amorphous In-Ga-Zn oxide (In:Ga:Zn = 3:1:1), nearest metal to an H on metal at an O vacancy holding one H (charge +1) | r²SCAN (remark: such values missed their lab check; a learned potential made the glass) | arithmetic mean of the unsigned ⁶⁷Zn quadrupole couplings C_Q (eQV_zz/h) at 6 such zinc sites: 18.9 MHz | min abs(C_Q) of ⁶⁷Zn over 6 sites where the atom is Zn: 8.9 MHz | ⁶⁷Zn C_Q magnitude (max of 6 Zn sites): 31.2 MHz | 1σ dispersion in the magnitude of C_Q (e²qQ/h) for ⁶⁷Zn over 6 zinc sites: 8.0 MHz